With r²SCAN+rVV10, we obtain for tetragonal (P42/nmc) HfO2 with Al on 6.25% of the cation sites and P on 6.25% of the cation sites (stress-free, one quasi-random Hf28Al2P2O64 cell) (remark: this method missed its lab check; the tetragonal cell is distorted, and is tetragonal only on average) an energy relative to the monoclinic phase of -41.3 meV per formula unit.
Calculations on lanthanum and phosphorus co-doped Hf₀.₅Zr₀.₅O₂, antipolar orthorhombic phase (Pbca), at 9.38% and 9.38% of cation sites, respectively (zero external stress, random alloy modelled by one Hf₁₃Zr₁₃La₃P₃O₆₄ SQS) with r²SCAN+rVV10 (remark: not checked against measurements) yield an energy relative to the monoclinic phase of 20.5 meV per formula unit.
Calculations on tetragonal P42/nmc ZrO₂ with Si and Sn substituting 6.25% and 6.25% of the cations, respectively (zero external stress, random alloy modelled by one Zr₂₈Si₂Sn₂O₆₄ SQS) with r²SCAN+rVV10 (remark: this method missed its lab check; the monoclinic phase is strongly distorted; a more distorted form of the stress-free monoclinic phase is lower) yield an energy relative to the monoclinic phase of -39.9 meV per formula unit.
With HSE06 on r²SCAN+rVV10 geometries, we obtain for antipolar orthorhombic (Pbca) HfO2 with La on 9.38% of the cation sites and P on 9.38% of the cation sites (stress-free, one quasi-random Hf26La3P3O64 cell) (remark: not checked against measurements) an energy relative to the monoclinic phase of 110.0 meV per formula unit.